Computed values

Cs3Ag2PbF9 (P-3m1); r²SCAN; theoretical band gap with spin-orbit coupling 0.00 eV